Calculations on barium replacing zirconium in t-ZrO2 with r2SCAN with HSE06 band edges (remark: a further charge may be stable) yield a q_max (stable charge states) of 0.00 e and a lowest charge state that is stable of -2 e.
With r2SCAN+rVV10 with HSE06 band edges, we obtain for Sb on Te's site in alpha-GeTe in R3m (remark: this method missed its lab check) a q_max (stable charge states) of 0.00 e and a lowest charge state that is stable of -1 e.